DFT results

crystal, symmetry, case, method, remark, result
tetragonal Sr2MgZnBi4, I-4m2, "(100) facet, 4.5 Å film", HISS, -, theoretical Eg^dir 1.004 eV
hexagonal W2N3, -, "chromium atom occupying a tungsten lattice site (Cr_W), 1 in 16", rVV10, -, density of states within about 0.4 eV of the Fermi energy 0.433 states/eV per atom
tetragonal ZnCdSn2Sb4, I-4, -, GGA-PBEsol, -, "Voigt–Reuss–Hill shear modulus 20.48 GPa; modulus of elasticity (Hill average) 53.36 GPa; highest zone-center phonon frequency of the computed cell 189.2 cm^-1; energy of mixing ΔE_mix (reference states: ZnSnSb2 and CdSnSb2, both in space group I-42d) 3.453 meV atom⁻¹; isotropic Poisson ratio (VRH) 0.303; longitudinal sound speed in the polycrystalline material 3.552 km s⁻¹"
Ir2Rh, I4/mmm, -, GGA-PBEsol, -, volume 14 Å³ per atom
tetragonal Au4Cu, I4/mmm, -, HSE06 hybrid DFT, -, theoretical band gap 0.0 eV
tetragonal SrMg2PtGa, I4mm, "(100) facet, 6.6 Å film", HISS+SOC, doubtful: it includes the strain energy of another functional's geometry, specific surface energy 0.9 J/m²
tetragonal HfTaC2, P4/nmm, "(001) facet, 9.0 Å film", r2SCAN meta-GGA, -, theoretical band gap 0.0 eV
orthorhombic Ca2IrPdZn, Imm2, -, PET-MAD-S 1.6 (machine-learned potential), -, lowest zone-centre optic mode frequency (negative when imaginary) 104.2 cm^-1